| Crystal | Space group | Functional | Remark | Net magnetic moment [μB per atom] |
|---|---|---|---|---|
| TlZr2N | R-3m | r2SCAN meta-GGA | - | 0.0 |
| 1T-zirconium ditelluride | P-3m1 | r2SCAN+rVV10 | - | 0.0 |
| GdCu2Si2 | I4/mmm | r2SCAN meta-GGA | - | 0.0 |
| K2Se2S | Cmc21 | r2SCAN+rVV10 | - | 0.0 |
| Rh2MgGe | I4/mmm | r2SCAN meta-GGA | - | 0.0 |
| Be5CN2 | I-4m2 | r2SCAN meta-GGA | - | 0.0 |
| ThInPo | I4/mmm | DFT (PBEsol) | - | 0.0 |
| PtSr | P63/mmc | DFT (PBE) | - | 0.0 |
| SmPd4In3 | Im-3m | r2SCAN meta-GGA | 4f moments left out | 0.0 |
| USb2O6 | C2/m | r2SCAN+rVV10 | - | 0.0 |
| RhCaSi3 | I4mm | r2SCAN meta-GGA | - | 0.0 |
| SnReMo3Nb | Cmcm | r2SCAN meta-GGA | - | 0.0 |
| lanthanum platinum borocarbide (LaPt2B2C) | I4/mmm | r2SCAN meta-GGA | - | 0.0 |
| Nb2WO12Se2 | C2 | HSE06+D3 | - | 0.0 |
| AcAuZn | P63/mmc | r2SCAN meta-GGA | - | 0.0 |
| Ru4LaCsAs4 | P4/mmm | DFT (PBE) | - | 0.0 |
| RhTcTa2As2 | P21/m | DFT (PBEsol) | - | 0.0 |
| SrAlSiH | P3m1 | r2SCAN+rVV10 | - | 0.0 |
| Pd9B | P-31m | r2SCAN meta-GGA | the magnetic order is undecided | 0.1 |
| Li4NaCl5 | R-3m | r2SCAN meta-GGA | - | 0.0 |
| La2ZnO4 | I4/mmm | r2SCAN meta-GGA | - | 0.0 |
| CsNa3O2 | C2/m | r2SCAN meta-GGA | - | 0.0 |
| Si2O3Cl2 | P321 | optB86b-vdW | - | 0.0 |
| LiSAF (LiSrAlF6) | P-31c | r2SCAN+rVV10 | - | 0.0 |
| BeB10C4 | C2 | r2SCAN meta-GGA | - | 0.0 |
| ZrGe2N4 | P-3m1 | r2SCAN+rVV10 | - | 0.0 |
| SnSrNa6O6 | R3 | r2SCAN+rVV10 | - | 0.0 |
| Ag3Ba4F11 | R3m | r2SCAN+rVV10 | - | 0.0 |
| In2NaCl3 | Cmmm | r2SCAN+rVV10 | - | 0.0 |
| Pt2Ba2SiP | P21 | r2SCAN meta-GGA | - | 0.0 |
| Ni4CaB | P6/mmm | r2SCAN meta-GGA | - | 0.0 |
| Ca2SiO4 | P21/c | r2SCAN meta-GGA | - | 0.0 |